Formula  Space group  System  Functional  Result
TaRu3  Pm-3m  -  DFT (PBEsol)  average volume per atom 14.3 Å³ per atom
PdGe  -  thin film exposing the (001) face, ca. 10 Å thick  rVV10  DOS within ~0.2 eV of EF 0.526 states/eV per atom
Sn2SiGeO8  Imm2  -  DFT (PBEsol)  average ε∞ 4.304; static refractive index n(0) averaged over directions 2.075
FeB-type TiSi  Pnma  (001) surface, 7.4 Å film  DFT (PBE)  DOS within ~0.2 eV of EF 1.013 states/eV per atom